At the ωB97M-V/C-PCM//B3LYP-D4 level, the aqueous cleavage of the Ge-S bond of Ge(OH)3-SGeH3 (a cluster model of sulfur-passivated germanium) by HF (with 3 extra explicit water molecules and 1 M etchant, via an associative route) (remark: this method missed its lab check; the change with temperature is unreliable) shows a log10 of the Eyring rate constant per bond (s⁻¹) at 80 °C and 1 M etchant of 1.9.

According to DFT-HSE06, carbon on the silicon site near the interface of SiO2 with the polar faces of 4H-SiC (model 3) (3.2 Å into 4H-SiC from interface 1 (Si face, (0001), 4H-SiC/SiO2), site bonded to 4 C) (remark: one site in one model; this method missed its lab check) has an isotropic C-13 hyperfine coupling of the atom with the most spin at charge state -1 of 191.5 MHz.

According to rev-vdW-DF2, Cl elimination from adsorbed cyclo[CH(SiCl2)CHCHCHCH] to cyclo[CH(SiCl)CHCHCHCH]* and Cl* on the tetragonal MoSi2(110) surface terminated by both Mo and Si has a d(Cl–Si) at the transition state for the bond being cleaved of 2.93 angstrom, a modulus of the imaginary harmonic frequency of the transition structure on a rigid slab of 48 1/cm, a transition-state net Bader charge of the adsorbate of -1.87 e and an E_ZPE(TS) − E_ZPE(IS) of -0.01 eV.

At the r²SCAN+rVV10 level, Co_6 cluster on monolayer MoTe2 (best structure from the search, no reaction with the substrate) (remark: this method missed its lab check; an atom lies within the surface; a larger cell may hold a lower, longer shape; rests on an intact structure that is metastable against reacting with the surface; the reference is hcp Co, though this method puts fcc lower) shows an E/atom above the bulk metal of 1.96 eV.

At the HSE06-D3(BJ)//r²SCAN+rVV10 level, the reaction O-H* + VO(OiPr)3 → O-VO(OiPr)2* + iPrOH (first ligand exchange) on hydroxylated HfO2 (monoclinic) (-111), 2.3 terminal + 2.3 bridging OH/nm^2 (1.31 nm² surface cell) (remark: not checked against measurements) shows an energy of adsorption before reaction, with negative values for bound states of -2.78 eV, a ΔE_rxn from the separated reactants to the separated products of -2.63 eV and a product-complex energy relative to the separated reactants (products adsorbed, not yet desorbed) of -2.26 eV.

At the RPBE//r²SCAN+rVV10 level, the reaction H(g) → H(surface) on clean Si0.5Ge0.5(100)-p(2×2) with asymmetric dimers after uptake of 9.8 H/nm² (1.23 nm² surface cell) (remark: r2SCAN+rVV10 missed its lab check on metals; a rebuilt layer, which a real surface needn't reach; one random arrangement of the alloy) shows a cumulative average reaction energy up to this coverage, starting from zero of -2.66 eV.

At the HSE06//r²SCAN+rVV10 level, the reaction HCl(g) → HCl(surface, split or whole) on hexagonal La2O3(0001) dosed from the pristine state to 11.6 adsorbed HCl per nm² (1.20 nm² surface cell) (remark: not checked against measurements; a rebuilt layer, which a real surface needn't reach) shows a cumulative average reaction energy up to this coverage, starting from zero of -1.87 eV and a mean reaction energy between 7.5 nm⁻² and this coverage of -1.46 eV.

According to r²SCAN ΔSCF on HSE06 geometries, an O atom (bonded to 1 Al at 1.75 Å and 2 Hf at 2.08 to 2.13 Å; 2.1 Å from the defect's centre; 0.6 Å into the amorphous Al2O3 from the interface) at an O vacancy (charge +2; 1.9 Å into the amorphous Al2O3 from the interface) in a stack of amorphous HfO2 on amorphous Al2O3 (remark: atoms' shifts narrowly missed their lab check; one small model of the interface; includes a wider rearrangement of the stack) has a core-level shift (CLS) of O 1s from its mean binding energy inside the pristine (defect-free) amorphous Al2O3 of -0.08 eV.

According to r²SCAN on r²SCAN+rVV10 geometries, an Al atom (bonded to C and 2 Cl, and to 3 Cu of the surface) of intact adsorbed AlMeCl2 on bare Cu(111) (coverage 1.14 per nm²) has a Bader effective charge of aluminum in the ground state of 2.18 e, a final-state Bader charge of Al, including the core-hole charge of 1.65 e and a Bader electron gain ΔN of the adsorbate in response to core ionization (overestimates the transferred charge) of 1.21.

At the r²SCAN on r²SCAN+rVV10 geometries level, a C atom (in C2H5; bonded to 2 H and C, and to Si of the surface) of reacted ZnEt2 (split into C2H5Zn (on C and Si) and C2H5 (on Si)) on 4H-SiC slab with a bare (11-20) face (adsorption density 0.93 nm⁻²) (remark: other products may be lower) shows a Bader effective charge of carbon in the ground state of -0.69 e, a final-state Bader charge of C, including the core-hole charge of -1.37 e and a Bader electron gain ΔN of the adsorbate in response to core ionization (overestimates the transferred charge) of 0.25.

According to DFT-r2SCAN, NiAl (nickel monoaluminide) [Pm-3m, no. 221] ([210] tensile deformation with full transverse and shear relaxation) (remark: past the first instability in r2SCAN) has a true tensile stress σ at ε = 45% of 25.2 GPa.

At the DD-r²SCAN level, N on a lattice site next to C on a lattice site in germanium-I (most stable geometry for each charge state) shows a lowest of the three principal elastic dipole components, charge -2, Fermi level pinned to the VBM (positive = lattice dilation) of -17.0 eV, an elastic dipole P_mid (intermediate eigenvalue, positive for outward expansion of the crystal), charge -2, EF = VBM of -5.2 eV and a P1 in the -2 charge state for EF = Ev (elastic dipole principal values ordered P1 ≥ P2 ≥ P3, positive for dilatation of the crystal) of 4.5 eV.